compound; symmetry; case; functional; remark; result
As2O8SiSr; -; (100)-oriented slab, about 12 Å thick (on the ordered crystal's own axes), with Se for the outermost O; GGA-PBEsol; -; work function 6.41 eV
As4BeMgSn2; I-4; -; HSE; -; volume 24.7 Å³/atom
CsTlF2; C2/m; -; r²SCAN; -; formation energy -2.38 eV/atom
Ga2NiRh3(110) slab; P4/mmm; 4.2 Å film; GGA-PBEsol; -; net magnetic moment 0.18 μB/atom
Nb3Si2; P4/mbm; bismuth atom occupying a silicon lattice site (Bi_{Si}), 1 in 12; r²SCAN; -; density of states within about 0.4 eV of the Fermi level 0.556 states/eV per atom
BaLa2Se3; P-3m1; sulfur atom occupying a selenium lattice site (S_{Se}) (next to 3 Ba and 3 La), 1 in 12; AM05; doubtful: it includes the strain energy of another functional's geometry; substitution energy -0.18 eV
Ag3PtZn4(110) slab; P4/mmm; 4.1 Å film; r²SCAN; doubtful; density of states within about 0.2 eV of the Fermi level 0.364 states/eV per atom
B3GaN3P(11-20) slab; P3m1; 7.2 Å film; optPBE-vdW; -; electron affinity 4.13 eV
Zr4TiZn; Cmmm; neutral Ti-on-Zn antisite, 36-atom cell; GGA-PBEsol; -; density of states within about 0.4 eV of the Fermi level 1.272 states/eV per atom
C2Nb4SnZn; P-6m2; -; r2SCAN+D3(BJ); -; density of states within about 0.2 eV of the Fermi level 0.491 states/eV per atom
CoHfInNi; F-43m; -; PET-OMat-S (machine-learned potential); -; lowest optical phonon at the zone centre (negative if imaginary) 147.6 cm⁻¹
Rb2Sb2Ti; Ibam; -; PET-OMat-S (machine-learned potential); -; formation energy -0.44 eV/atom
CuNiSb2Sr2; P-6m2; aluminum atom occupying a nickel lattice site (Al_{Ni}), 1 in 4; optPBE-vdW; doubtful: it includes the strain energy of another functional's geometry; substitution energy 0.04 eV
BaO3Ti; Amm2; chromium atom occupying a titanium lattice site (Cr_{Ti}), 1 in 8; AK13; -; "net spin moment of the cell 1.999 μB; largest spin moment on one atom 2.049 μB"
Ta2Si; I4/mcm; Li substituting for Si, 1 in 8; GGA-PBEsol; -; density of states within about 0.4 eV of the Fermi level 0.604 states/eV per atom
CrAsTe; P213; -; DFT-LDA; doubtful: it includes the strain energy of another functional's geometry; formation energy -0.07 eV/atom
Ta5Ti5W2; C2/m; -; rev-vdW-DF2; -; density of states within about 0.4 eV of the Fermi level 1.390 states/eV per atom
HfSiTa; -; (100)-oriented slab, about 11 Å thick (on the ordered crystal's own axes); r²SCAN; -; density of states within about 0.2 eV of the Fermi level 0.655 states/eV per atom
CaNiSi2(001) slab; Cmcm; 5.8 Å film; GGA-PBEsol; -; work function 4.06 eV
Nb5Se4(101) slab; I4/m; 12.9 Å film; SG4; -; work function 3.67 eV
Al4Pt4Sr3; I-42m; -; r²SCAN; -; "lattice constant a 7.854 Å; lattice constant c 7.854 Å"
ScHfN; P3m1; -; PET-MAD-S 1.6 (machine-learned potential); -; volume 15.5 Å³/atom
BiCa(110) slab; P4/mmm; 5.2 Å film; r²SCAN; -; work function 3.85 eV
YbFe2; P63/mmc; (10-10) surface, 4.3 Å film; optPBE-vdW; 4f moments left out; net magnetic moment 1.57 μB/atom
GeHfO4; C2/c; rhodium atom occupying a germanium lattice site (Rh_{Ge}), 1 in 4; M11; doubtful; calculated widest gap near the Fermi level 7.858 eV
Ag2SeSiSrTe3; P1; -; SCAN; doubtful: it includes the strain energy of another functional's geometry; formation energy -0.59 eV/atom
O16SeSr2TeV4; C2/m; -; GGA-PBEsol; doubtful: the cell and its end members may not have kept one structure; energy of mixing from SrTeV2O8 and SrSeV2O8 in the C2/m structure 2.292 meV/atom
BiCuO3; P2_1/c; -; MACE-MPA-0 (machine-learned potential); -; formation energy -0.99 eV/atom
VAlFe2; F222; -; r²SCAN; doubtful; net magnetic moment 0.53 μB/atom
CaIn4Zn; -; (110)-oriented slab, about 13 Å thick (on the ordered crystal's own axes), with Li for the outermost Ca; GAM; -; density of states within about 0.2 eV of the Fermi level 0.417 states/eV per atom
CuHfSn; P31m; gold atom occupying a copper lattice site (Au_{Cu}), 1 in 9; SOGGA; doubtful: it includes the strain energy of another functional's geometry; substitution energy -0.07 eV
Zr2PdSi2; Immm; (100) surface, 5.7 Å film; r2SCAN+SOC; doubtful: it includes the strain energy of another functional's geometry; surface energy 2.21 J/m2